First-principles data

## oxygen-vacancy–nitrogen complex near the interface of an amorphous SiO₂ film on amorphous InGaZnO₄, in the amorphous SiO₂, 5.6 Å away from interface 1
HSE results
remark: one site in one model; shallow levels aren't counted; the passivant doesn't stay bonded at the defect; includes a wider rearrangement of the stack; a more oxidized form may be more stable; a charge that is stable in HSE06 wasn't tried in r2SCAN; its depth differs with its charge
lowest-formation-energy charge state with the Fermi level at the valence band edge of amorphous InGaZnO₄: 5 e
q at E_F = E_CBM of amorphous InGaZnO₄: 0.00 e